{"formula": "ordered Hf0.5Zr0.5O2", "sg": "I41/a", "case": "+1.5% (001) biaxial strain", "xc": "DFT (PBE)", "mean atomic volume [Å3/atom]": 11.7}